Calculated properties

[HSE] corundum (Al2O3), complex of calcium on the aluminum site and an oxygen vacancy, charge 0, spin 1/2, about C1 symmetry, nucleus: Ca with 5 O at 2.09 to 2.44 Å, part of the defect, 3.03 Å from the atom with the most spin (remark: the isotropic part lacks core polarization): principal ⁴³Ca hyperfine coupling smallest in magnitude = -70.4 MHz, ⁴³Ca hyperfine tensor eigenvalue of intermediate absolute value = -70.6 MHz, ⁴³Ca hyperfine tensor eigenvalue of largest absolute value = -92.4 MHz